| crystal | symmetry | theory | remark | result |
|---|---|---|---|---|
| InCuTiCl6 | P312 | HSE06 | - | lattice constant a 6.448 Å; unit-cell parameter c 6.887 Å; crystal density 2.940 g/cc; average distance from each atom to its closest neighbor 2.462 Å; distance from copper to the closest atom in its first coordination shell 2.546 Å; longest Cu bond length in the first coordination shell 2.546 Å |
| RuN3O3Cl | P63mc | rVV10 | without LO-TO splitting | ω_max(Γ) 1782 cm^-1 |